| Formula | Space group | System | Functional | Remark | Result |
|---|---|---|---|---|---|
| Ba2O3Sr | Cmcm | - | mBEEF | doubtful | harmonic mean of the directional hole effective masses 0.959 m₀ |
| AlGaRu2 | Fm-3m | - | optB88-vdW | - | density of electronic states g(E) within roughly 0.2 eV on either side of the Fermi level 0.862 states/eV per atom; mean Fermi speed 4.878 10⁵ m/s; direction-averaged Drude plasma frequency 6.974 eV; directionally averaged resistivity–mean free path product 6.066 10⁻¹⁶ Ω m² |
| LiAg2Ge | Fm-3m | - | PBEsol | - | intrinsic resistivity at 300 K 11.5 micro-ohm cm |
| Sr4GeS5 | I4 | at 4 GPa | HSE12s | - | calculated direct band gap 3.268 eV |
| LiSTeY | R-3m | - | r²SCAN | - | lattice constant a 4.515 Å; c 34.14 Å; crystal density 4.224 g/cc; average nearest-neighbor distance ⟨d_NN⟩ 2.737 Å |
| AlMo6Ru | Pm-3 | - | vdW-DF-cx | doubtful: the average over energy may be far from the value at the Fermi level itself, and can even change the other way | density of electronic states g(E) within roughly 0.2 eV on either side of the Fermi level 1.266 states/eV per atom |
| Li4P2Sr | R-3m | - | LDA | - | formation enthalpy -0.92 eV atom⁻¹ |
| AgLaSe4Sr2 | P2/m | - | HISS | - | calculated E_gap 2.12 eV |
| AuMg2Ni | Fm-3m | lattice parameters set to Mg2NiCu values | SCAN+rVV10 | - | density of electronic states g(E) within roughly 0.2 eV on either side of the Fermi level 0.395 states/eV per atom; mean Fermi speed 8.440 10⁵ m/s; largest on-site spin moment 0.000 μ_B |
| BiBrCa2 | R-3m | - | PET-MAD-S 1.6 (machine-learned potential) | without LO-TO splitting | highest phonon wavenumber at q = 0 (without LO–TO splitting) 205 cm-1 |
| InMnSn | P4/nmm | - | HSE06 | - | volume per atom 23.5 Å³/atom |
| AsMg4P2Rb | P4/mmm | - | LDA | - | bulk modulus 32 GPa |